- triclinic C<sub>30</sub>H<sub>14</sub>F<sub>10</sub> (space group P-1): r²SCAN r2SCAN-calculated gap in the absence of spin-orbit effects 1.37 eV
- RbTlNbBr6 (space group C2/c): r2SCAN+rVV10 magnetisation μ<sub>0M</sub> 0.035 T